Relaxed structures from a DFT study of interstitial H near the interface of orthorhombic HfO2(100) on amorphous Al2O3

They can include metastable forms and reference structures, such as a clean host or a free molecule. Learned potentials proposed many of the starting structures, and made any amorphous part.

A periodic cell (Al54HHf50O181, net moment 1 μB), relaxed in HSE06:
286
Lattice="11.2608 0 0 0.0512 11.2991 0 0 0 24.4026" pbc="T T T"
O 7.091 3.951 0.03
O 6.176 1.594 0.084
O 3.61 8.15 0.11
O 7.494 8.664 0.105
O 4.491 10.738 0.089
O 1.377 3.398 0.153
O 4.679 4.476 0.23
O 8.591 6.093 0.157
O 10.048 10.043 0.372
O 8.96 2.183 0.501
O 11.09 6.46 0.52
O 1.816 10.957 0.524
Hf 6.398 11.07 0.936
Hf 1.901 1.659 1.116
Hf 8.829 4.236 1.133
Hf 4.134 6.368 1.05
Hf 11.062 8.324 1.217
Hf 1.068 5.064 1.41
Hf 9.843 0.619 1.546
Hf 5.519 3.032 1.456
Hf 7.529 7.193 1.496
Hf 3.247 9.697 1.457
O 3.764 1.807 1.812
O 8.145 10.903 1.963
O 10.601 4.037 2.074
O 1.542 8.562 2.07
O 5.907 6.158 2.219
O 9.428 7.904 2.406
O 0.434 1.149 2.481
O 7.295 3.407 2.544
O 2.802 5.631 2.513
O 5.09 10.182 2.453
O 6.048 1.209 2.678
O 3.86 7.968 2.714
O 1.631 3.388 2.76
O 8.342 5.648 2.775
O 10.55 10.234 2.839
O 0.401 6.367 3.113
O 7.093 8.511 3.108
O 2.662 10.884 3.131
O 9.378 1.758 3.217
O 4.881 3.93 3.221
Hf 4.339 0.634 3.705
Hf 8.781 9.622 3.684
Hf 11.114 2.883 3.759
Hf 6.579 5.109 3.841
Hf 2.12 7.4 3.769
Hf 7.536 1.831 4.066
Hf 3.067 4.07 4.103
Hf 9.854 6.339 4.065
Hf 5.319 8.616 4.079
Hf 0.816 10.852 4.094
O 3.174 2.008 4.622
O 0.955 8.816 4.649
O 7.703 11.064 4.624
O 9.972 4.311 4.661
O 5.436 6.578 4.693
O 0.159 1.291 5.112
O 2.413 5.816 5.113
O 9.189 8.083 5.071
O 4.683 10.362 5.101
O 6.916 3.532 5.168
O 5.785 1.296 5.341
O 1.31 3.54 5.379
O 8.066 5.81 5.352
O 3.55 8.093 5.354
O 10.338 10.334 5.407
O 8.8 2.024 5.823
O 4.32 4.284 5.839
O 11.074 6.551 5.812
O 6.592 8.826 5.803
O 2.082 11.051 5.833
Hf 1.944 1.784 6.382
Hf 8.712 4.07 6.388
Hf 4.211 6.34 6.385
Hf 10.966 8.6 6.377
Hf 6.487 10.86 6.367
Hf 9.942 0.612 6.71
Hf 5.472 2.86 6.729
Hf 0.961 5.123 6.713
Hf 7.737 7.391 6.699
Hf 3.251 9.656 6.727
O 6.055 6.232 7.244
O 3.766 1.699 7.288
O 10.535 3.962 7.29
O 1.528 8.546 7.288
O 8.285 10.773 7.299
O 0.467 1.116 7.716
O 7.244 3.403 7.743
O 2.733 5.647 7.693
O 9.503 7.926 7.745
O 5.046 10.168 7.774
O 6.126 1.141 8.003
O 1.611 3.375 8.025
O 8.424 5.646 7.954
O 3.893 7.918 7.968
O 10.618 10.159 8
O 0.393 6.258 8.445
O 7.164 8.475 8.447
O 9.379 1.75 8.474
O 4.896 3.96 8.475
O 2.698 10.753 8.492
Hf 4.376 0.573 9.02
Hf 11.071 2.848 9.019
Hf 6.608 5.131 8.982
Hf 2.121 7.356 8.98
Hf 8.831 9.67 9.048
Hf 3.093 3.996 9.347
Hf 9.849 6.359 9.334
Hf 0.833 10.764 9.288
Hf 7.577 1.833 9.4
Hf 5.375 8.539 9.381
O 5.353 6.498 9.806
O 3.186 1.955 9.915
O 0.938 8.76 9.911
O 10.02 4.332 9.972
O 7.693 11.109 9.955
O 2.443 5.725 10.219
O 0.194 1.196 10.279
O 6.982 3.573 10.33
O 9.266 8.089 10.399
O 8.028 5.859 10.506
O 4.73 10.303 10.48
O 3.519 8.035 10.625
O 10.275 10.384 10.599
O 5.719 1.33 10.675
O 1.301 3.475 10.699
O 6.737 8.851 10.996
O 8.843 2.015 11.15
O 4.34 4.227 11.199
O 11.066 6.581 11.169
O 2.1 10.891 11.17
Hf 1.867 1.568 11.49
Hf 8.59 4.139 11.616
Hf 4.093 6.26 11.589
Hf 11.008 8.705 11.633
Hf 6.495 10.812 11.672
Hf 0.796 5.039 11.899
Hf 7.851 7.383 11.942
Hf 9.969 0.606 12.142
Hf 3.378 9.514 12.078
Hf 5.32 2.729 12.176
O 5.884 6.79 12.322
O 10.399 4.082 12.628
O 3.402 1.962 12.72
O 2.388 5.881 12.708
O 1.5 8.501 12.746
O 8.397 10.626 12.669
O 0.396 1.623 12.902
O 7.087 3.376 12.931
O 8.29 5.674 13.05
O 9.66 8.05 13.132
O 11.067 10.309 13.077
O 6.096 0.923 13.171
O 5.191 9.781 13.154
O 3.802 7.694 13.389
O 7.357 8.215 13.806
O 9.393 1.939 13.895
Al 10.923 2.954 13.918
O 1.367 3.843 13.88
Al 5.603 7.764 13.859
O 2.854 10.413 13.864
Al 2.104 7.135 13.993
Al 8.643 9.466 14.05
O 4.409 3.774 14.102
Al 2.89 2.876 14.151
Al 1.189 9.89 14.156
Al 7.889 2.714 14.33
O 0.334 6.315 14.342
Al 7.655 5.729 14.691
Al 6.366 0.337 14.798
O 5.905 6.062 14.772
Al 10.204 7.347 14.788
Al 4.196 9.919 14.964
Al 4.459 5.142 15.167
O 1.558 8.394 15.243
O 7.738 10.516 15.229
O 2.748 5.797 15.333
O 8.057 4.132 15.38
Al 0.973 4.946 15.361
O 9.972 9.077 15.378
O 6.956 1.815 15.469
O 2.362 2.103 15.536
O 5.241 8.495 15.454
O 10.764 3.863 15.554
O 0.776 10.953 15.603
O 8.861 6.591 15.701
O 5.04 11.288 15.773
Al 1.67 0.902 16.481
O 3.215 9.907 16.483
Al 9.331 3.993 16.616
Al 10.974 9.954 16.562
H 10.931 7.184 16.66
O 4.427 4.859 16.92
Al 2.194 8.607 16.902
Al 8.183 10.27 16.917
Al 6.084 8.121 16.958
Al 7.293 1.987 17.159
O 9.041 2.335 17.238
O 1.166 5.19 17.2
O 7.818 8.601 17.301
Al 2.912 5.64 17.438
O 6.606 6.441 17.41
O 9.776 10.879 17.43
Al 4.327 10.957 17.456
Al 8.485 6.853 17.631
O 7.275 0.299 17.733
O 0.48 1.395 17.72
O 3.072 7.36 17.737
O 2.787 0.637 17.835
O 0.72 9.157 17.788
O 6.418 3.207 17.901
Al 5.906 4.841 17.889
O 5.314 9.385 17.889
O 8.953 5.072 17.96
Al 10.078 1.223 18.156
O 10.29 7.137 18.232
Al 0.233 5.817 18.579
O 5.032 0.272 18.989
Al 1.641 1.088 19.146
O 3.089 5.334 19.267
Al 0.07 8.339 19.298
Al 6.868 0.1 19.446
O 1.207 6.982 19.465
Al 4.971 9.214 19.578
O 10.13 2.09 19.739
O 1.653 2.84 19.719
O 5.825 4.94 19.651
O 7.954 6.792 19.695
Al 3.05 7.227 19.729
O 10.797 4.717 19.755
O 4.965 7.472 19.839
O 3.198 9.18 19.811
Al 8.992 5.126 19.938
O 0.528 11.146 19.954
O 8.699 0.158 20.051
O 9.8 8.872 20.116
Al 3.027 3.876 20.216
O 6.75 1.625 20.345
O 4.419 2.832 20.291
O 8.077 3.686 20.295
Al 6.277 6.456 20.321
O 6.391 9.972 20.337
Al 4.434 1.081 20.422
Al 0.061 3.178 20.387
Al 6.233 3.376 20.435
O 2.749 0.561 20.495
Al 8.54 1.958 20.622
Al 10.202 10.565 20.644
Al 2.052 10.219 20.732
O 0.83 8.914 20.962
Al 8.874 7.677 21.128
O 9.279 5.975 21.548
O 3.026 7.153 21.784
O 4.985 0.308 21.948
O 2.497 4.282 21.91
O 7.716 8.698 22.021
O 0.198 2.743 22.094
O 6.397 6.249 22.055
Al 6.307 10.264 22.086
O 6.175 3.523 22.252
O 8.685 2.064 22.39
O 0.466 6.331 22.428
Al 0.278 8.087 22.396
O 2.77 10.073 22.404
O 10.266 10.539 22.394
O 5.276 8.87 22.537
Al 2.126 5.885 22.63
Al 3.579 8.527 22.787
Al 1.771 2.973 22.889
O 9.828 7.966 22.877
Al 3.635 0.149 23.095
Al 6.566 7.763 23.095
Al 7.225 2.495 23.347
Al 10.019 5.988 23.28
O 2.719 1.605 23.388
Al 10.134 2.466 23.407
Al 6.023 4.976 23.384
Al 8.814 9.559 23.387
O 7.4 10.841 23.383
O 10.001 4.217 23.765
O 0.819 8.907 23.821
Al 0.264 10.649 23.794
O 11.112 1.103 24.212
O 5.891 6.666 24.308
O 2.424 5.819 24.353

A periodic cell (Al54HHf50O181, charge -1), relaxed in HSE06:
286
Lattice="11.2608 0 0 0.0512 11.2991 0 0 0 24.4026" pbc="T T T"
O 7.087 3.95 0.023
O 6.173 1.596 0.083
O 3.606 8.153 0.116
O 7.486 8.67 0.115
O 4.482 10.746 0.09
O 1.368 3.396 0.152
O 4.676 4.479 0.233
O 8.585 6.094 0.158
O 10.048 10.042 0.38
O 8.966 2.186 0.511
O 11.085 6.453 0.526
O 1.808 10.957 0.531
Hf 6.397 11.071 0.932
Hf 1.9 1.659 1.115
Hf 8.827 4.237 1.132
Hf 4.132 6.373 1.054
Hf 11.062 8.317 1.212
Hf 1.069 5.065 1.414
Hf 9.845 0.622 1.549
Hf 5.521 3.036 1.458
Hf 7.526 7.195 1.498
Hf 3.245 9.703 1.459
O 3.763 1.814 1.811
O 8.142 10.912 1.963
O 10.6 4.04 2.073
O 1.541 8.566 2.068
O 5.906 6.16 2.221
O 9.428 7.911 2.407
O 0.437 1.156 2.484
O 7.297 3.414 2.54
O 2.804 5.637 2.515
O 5.091 10.188 2.453
O 6.047 1.218 2.681
O 3.86 7.976 2.716
O 1.632 3.396 2.763
O 8.343 5.653 2.776
O 10.545 10.249 2.85
O 0.403 6.376 3.11
O 7.093 8.517 3.107
O 2.664 10.893 3.132
O 9.382 1.766 3.219
O 4.883 3.936 3.219
Hf 4.341 0.644 3.709
Hf 8.778 9.63 3.686
Hf 11.116 2.893 3.762
Hf 6.581 5.119 3.846
Hf 2.121 7.411 3.772
Hf 7.54 1.84 4.069
Hf 3.071 4.081 4.106
Hf 9.856 6.353 4.066
Hf 5.32 8.629 4.082
Hf 0.817 10.864 4.101
O 3.181 2.02 4.624
O 0.958 8.829 4.645
O 7.706 11.075 4.624
O 9.98 4.325 4.658
O 5.439 6.593 4.687
O 0.165 1.305 5.116
O 2.418 5.829 5.107
O 9.193 8.098 5.071
O 4.687 10.377 5.103
O 6.923 3.541 5.161
O 5.792 1.307 5.348
O 8.073 5.824 5.348
O 1.319 3.551 5.384
O 3.555 8.109 5.353
O 10.349 10.35 5.419
O 8.809 2.036 5.821
O 4.33 4.3 5.831
O 11.081 6.567 5.806
O 6.598 8.842 5.801
O 2.088 11.068 5.834
Hf 1.949 1.8 6.391
Hf 8.72 4.084 6.389
Hf 4.219 6.358 6.388
Hf 10.975 8.615 6.385
Hf 6.494 10.875 6.377
Hf 9.953 0.631 6.722
Hf 5.475 2.877 6.734
Hf 0.968 5.141 6.715
Hf 7.747 7.407 6.7
Hf 3.26 9.675 6.734
O 6.067 6.247 7.23
O 3.769 1.718 7.294
O 10.543 3.977 7.287
O 1.539 8.565 7.279
O 8.293 10.797 7.304
O 0.478 1.135 7.721
O 7.249 3.418 7.726
O 2.738 5.67 7.677
O 9.514 7.942 7.742
O 5.054 10.19 7.778
O 8.434 5.662 7.945
O 6.127 1.161 8.014
O 1.617 3.4 8.039
O 3.906 7.938 7.963
O 10.627 10.181 8.012
O 0.405 6.277 8.436
O 7.178 8.5 8.436
O 9.39 1.772 8.477
O 4.899 3.983 8.468
O 2.706 10.771 8.495
Hf 4.379 0.598 9.039
Hf 11.08 2.879 9.037
Hf 6.627 5.144 8.977
Hf 2.133 7.378 8.982
Hf 8.844 9.686 9.058
Hf 9.864 6.366 9.339
Hf 0.843 10.79 9.309
Hf 7.591 1.841 9.406
Hf 3.101 4.015 9.366
Hf 5.392 8.565 9.382
O 5.388 6.526 9.785
O 3.185 1.977 9.928
O 0.949 8.784 9.904
O 9.998 4.337 9.958
O 7.701 11.119 9.96
O 2.499 5.764 10.196
O 0.197 1.23 10.28
O 7.024 3.59 10.297
O 9.28 8.104 10.391
O 8.041 5.879 10.503
O 4.748 10.329 10.48
O 3.55 8.066 10.61
O 10.287 10.403 10.615
O 5.725 1.354 10.694
O 1.307 3.529 10.746
O 6.755 8.867 10.993
O 11.087 6.592 11.134
O 8.836 2.003 11.167
O 4.391 4.235 11.18
O 2.107 10.933 11.17
Hf 1.844 1.619 11.51
Hf 8.585 4.144 11.618
Hf 4.136 6.275 11.56
Hf 11.01 8.71 11.642
Hf 6.511 10.824 11.687
Hf 7.876 7.396 11.948
Hf 0.783 5.105 12.018
Hf 3.384 9.541 12.068
Hf 9.958 0.612 12.183
Hf 5.285 2.73 12.216
O 5.908 6.808 12.31
O 10.388 4.064 12.622
O 3.38 1.99 12.74
O 2.513 5.816 12.701
O 1.537 8.513 12.687
O 8.405 10.615 12.697
O 0.382 1.631 12.929
O 7.071 3.372 12.922
O 8.277 5.668 13.045
O 9.668 8.044 13.128
O 11.073 10.301 13.09
O 6.098 0.922 13.19
O 5.204 9.798 13.151
O 3.816 7.729 13.367
O 7.361 8.205 13.811
O 9.382 1.954 13.922
Al 2.132 7.126 13.923
Al 5.608 7.771 13.851
O 2.855 10.411 13.865
Al 10.917 2.984 13.951
O 1.343 3.848 13.965
O 0.376 6.276 13.954
O 4.386 3.784 14.127
Al 8.679 9.414 14.075
Al 2.86 2.893 14.193
Al 1.193 9.88 14.158
Al 7.86 2.715 14.334
Al 7.625 5.752 14.683
Al 6.373 0.305 14.808
O 5.868 6.074 14.753
Al 10.314 7.246 14.849
Al 4.192 9.905 14.961
Al 4.406 5.18 15.162
O 1.528 8.358 15.189
O 7.762 10.497 15.239
O 2.701 5.863 15.333
O 7.983 4.141 15.379
Al 0.858 5.131 15.419
O 5.252 8.498 15.45
O 9.993 9.008 15.401
O 6.948 1.794 15.475
O 2.43 1.986 15.521
O 10.698 3.952 15.542
O 0.768 10.916 15.617
O 8.828 6.593 15.689
O 5.047 11.253 15.789
H 11.204 6.583 16.136
Al 1.679 0.852 16.485
O 3.197 9.857 16.471
Al 9.274 4.033 16.599
Al 10.965 9.912 16.569
O 4.419 4.865 16.913
Al 2.167 8.545 16.866
Al 8.191 10.268 16.929
Al 6.092 8.116 16.954
Al 7.285 1.983 17.162
O 9.033 2.353 17.209
O 1.229 5.042 17.288
O 7.82 8.605 17.318
O 6.6 6.444 17.4
O 9.787 10.882 17.431
Al 2.913 5.598 17.497
Al 4.313 10.912 17.458
Al 8.511 6.855 17.611
O 0.497 1.403 17.71
O 3.051 7.331 17.747
O 7.291 0.298 17.75
O 0.696 9.085 17.774
O 2.77 0.571 17.856
O 6.4 3.194 17.908
Al 5.915 4.841 17.871
O 5.3 9.359 17.895
O 8.879 5.061 17.965
Al 10.089 1.248 18.103
O 10.237 7.081 18.342
Al 0.219 5.796 18.557
O 5.03 0.256 18.983
Al 1.637 1.073 19.154
O 3.122 5.328 19.316
Al 11.289 8.278 19.295
Al 6.863 0.086 19.456
O 1.202 6.946 19.475
O 5.827 4.933 19.638
Al 4.958 9.195 19.584
O 10.112 2.055 19.718
O 1.645 2.82 19.74
O 10.773 4.687 19.737
O 7.911 6.798 19.723
Al 3.031 7.216 19.735
O 3.189 9.169 19.821
Al 8.98 5.136 19.92
O 4.942 7.46 19.858
O 0.526 11.14 19.96
O 8.664 0.135 20.111
O 9.784 8.881 20.132
Al 3.016 3.862 20.235
O 6.734 1.622 20.342
O 4.41 2.82 20.294
O 8.078 3.68 20.3
Al 6.253 6.444 20.327
O 6.375 9.956 20.341
Al 4.434 1.069 20.415
Al 0.038 3.158 20.371
Al 6.228 3.373 20.418
O 2.749 0.548 20.506
Al 8.528 1.945 20.622
Al 10.195 10.562 20.648
Al 2.037 10.203 20.729
O 0.819 8.894 20.957
Al 8.849 7.675 21.109
O 9.275 5.981 21.544
O 3.015 7.148 21.802
O 4.986 0.303 21.95
O 2.484 4.272 21.926
O 7.71 8.697 22.034
O 0.174 2.731 22.086
O 6.372 6.245 22.065
Al 6.307 10.255 22.088
O 6.159 3.526 22.244
O 8.669 2.06 22.395
O 0.456 6.327 22.438
Al 0.265 8.084 22.395
O 2.758 10.068 22.409
O 10.271 10.534 22.402
O 5.268 8.87 22.549
Al 2.115 5.879 22.637
Al 3.569 8.524 22.791
Al 1.746 2.961 22.886
O 9.82 7.963 22.898
Al 3.628 0.147 23.085
Al 6.558 7.761 23.101
Al 7.203 2.499 23.331
Al 10.007 5.989 23.271
O 2.705 1.599 23.387
Al 10.119 2.464 23.407
Al 6.013 4.976 23.383
Al 8.814 9.553 23.391
O 7.396 10.84 23.388
O 9.991 4.217 23.761
O 0.817 8.902 23.821
Al 0.262 10.646 23.797
O 11.108 1.102 24.213
O 5.889 6.669 24.319
O 2.421 5.82 24.36
